Computed values

- NiV2O6 (space group C2/c), (100) surface, ending in 2 O over V and O: r2SCAN+U surface formation energy 0.60 J/m^2